BaAgF$_{5}$ (100) surface (space group P$\bar{1}$, triclinic), film 8.3 angstroms in thickness by HISS (remark: doubtful: it includes the strain energy of another functional's geometry) -> specific surface energy 0.34 J/m²
RuRh$_{2}$Pt (100) surface (space group I$\bar{4}$m2, tetragonal), film 7.6 angstroms in thickness by HSE03 -> DOS within ~0.2 eV of E$_{F}$ 1.291 states/eV per atom